First-principles data

Formula; Case; Functional; Energy difference ΔE with respect to the unstrained lattice [meV/atom]; ⟨σ_∥⟩ (tension positive) [GPa]
orthorhombic perovskite barium titanate; +2% biaxial strain in the (001) plane; MACE-MPA-0 (machine-learned potential); 9.580; 5.426